DFT results

Within LAK, Cs$_{3}$KAg$_{4}$F$_{12}$ (#89) (remark: doubtful: it includes the strain energy of another functional's geometry) is found to have an energy of mixing from CsAgF3 and KAgF3 in the I4/mcm structure of 1.115 meV/atom.
Within DFT-LDA, CsK$_{3}$Ag$_{4}$F$_{12}$ (#89) (remark: doubtful: it includes the strain energy of another functional's geometry) is found to have an energy of mixing from CsAgF3 and KAgF3 in the I4/mcm structure of -0.478 meV/atom.